Compound	Case	Functional	Remark	Initial-state Ga 1s binding-energy shift (relative to its element's mean in the defect-free film) [eV]	Initial-state Ga 1s binding-energy shift (relative to the same atom without the defect) [eV]
amorphous InGaZnO₄ (a-InGaZnO₄)	Ga atom (bonded to 4 O; 2.97 Å from the defect) at an O vacancy (charge +2; the missing O was bonded to 2 In and 1 Ga; nearest metals Ga at 2.4 Å, In at 2.5 Å, In at 2.5 Å, Ga at 3.0 Å and Zn at 3.1 Å)	DFT (r2SCAN)	not checked against measurements; a learned potential made the glass; without the cell's charged background, about 0.2 eV higher per unit of positive charge; with the core hole its sign may differ	0.03	0.24